First-principles data

| formula | case | method | remark | infrared intensity (per cell, field normal to the surface) [km/mol] |
|---|---|---|---|---|
| a-SiO2 surface at a coverage of 4.1 OH/nm² | band of the C-C stretch of CH3 bonded to C (mixed with the N-C stretch of CH3 bonded to N; the higher in wavenumber of 2 such; 2 modes per cell) at the reacting site before the step O-H* + (O)2Hf(NEtMe)2* → (O)3Hf(NEtMe)* + HNEtMe (earlier: Hf(NEtMe)4 binds at O-H and loses NEtMe as HNEtMe, then the grafted group loses NEtMe as HNEtMe to another O-H), 1.5 nm² cell | rev-vdW-DF2 | not checked against measurements; one small patch, and a learned potential made the glass | 14 |